pentalithium aluminate (space group Ccc2), element: Li, temperature: 600, vacancies: 2 by PET-MAD corrected by r2SCAN, by classical dynamics -> Arrhenius barrier E$_{act}$ for Li diffusion at a vacancy fraction of 2% on Li sites, by MD with a DFT-corrected force field 0.42 eV